* ZrPS [Immm]: r2SCAN interband ε2 at 0.5 eV 15, interband ε2 at 0.75 eV 9.4, interband ε2 at 1 eV 6.5, interband ε2 at 1.25 eV 4.7, interband ε2 at 1.5 eV 4.1, interband ε2 at 2 eV 4.7